27R-SiC [R3m] by r2SCAN+D4 (remark: doubtful: it includes the strain energy of another functional's geometry) -> formation energy per atom -0.4 eV atom⁻¹; vs experimental value: SiC (cubic, beta, F-43m): formation enthalpy -65.3 kJ/mol (298.15 K)
cubic Pb₂CaMoO₆ [#225] by DFT-PBEsol -> lowest zone-centre optic mode frequency (negative when imaginary) -200.5 cm⁻¹, orientationally averaged electronic relative permittivity εr,∞ 7.368, direction-averaged n(0) 2.715, birefringence Δn (ne − no) 0.000
monoclinic Sr₃Pt₂O₇ [#12] by DFT-PBEsol -> mean atomic volume 13 Å³/atom
WSiGe [P3212] by MACE-MPA-0 (machine-learned potential) -> VRH shear modulus G 135.8 GPa, E_VRH 346.2 GPa, C11 457.5 GPa, C12 140.5 GPa, C13 180.3 GPa, C33 389.2 GPa